First-principles data

Crystal  Space group  System  Functional  Volume [Å³/atom]
Si3Ge2Sn  Imm2  +0.5% biaxial strain in the (001) plane  GFN1-xTB (tight binding)  24
BiInSb2S6  R3m  at 2 GPa  PBE+D3(BJ)  23